Simulation summary

When Ba3Sr(O2)4 (space group Cmmm) is calculated with HSE06, the calculated VBM–CBM gap is 3.94 eV.